Simulation summary

With r2SCAN+rVV10, we obtain for rosiaite-type NiSb2O6 (space group P-31m) a bulk modulus B of 158 GPa.